crystal	symmetry	system	method	remark	result
zirconia	P2_1/c	baddeleyite-type, a < b < c setting, β = 99°, relaxed (pure) shear on the (011)[100] slip system	PBEsol	the same calculation in r2SCAN missed its lab check; the functionals may not fail in the same way; the crystal gives way abruptly	ideal shear strength τ_max (first peak of true stress vs. strain) 12.4 GPa
copper dialuminide	I4/mcm	C16-type, sheared along [1-11] on the (110) plane, remaining stresses relaxed to zero	r2SCAN	this method missed its lab check	ideal shear strength τ_max (first peak of true stress vs. strain) 6.80 GPa; ideal-strength-to-shear-modulus ratio 0.126